First-principles data

## Pd₃Ni₃GeSi₂ (space group P-6, hexagonal)
WC results
remark: doubtful: it includes the strain energy of another functional's geometry
E_form: -0.60 eV per atom

## ZrSnS₄ (space group P2/m, monoclinic)
PBE+D3(BJ) results
shortest S–X distance (X in the first shell): 2.555 Å
distance from sulfur to the furthest atom in its first coordination sphere: 2.638 Å